Task: estimate the DFT-PBEsol result for HfVO4 (#7) (-1% biaxial strain parallel to (001)).
Answer: distance from vanadium to the furthest atom in its first coordination sphere 2.229 Å and out-of-plane strain normal to (001) 0.865 %

Task: estimate the DFT-r2SCAN result for shcherbinaite (V2O5) (-3.6% biaxial strain parallel to (001)).
Answer: distance from vanadium to the furthest atom in its first coordination sphere 2.005 Å and out-of-plane strain normal to (001) 7.702 %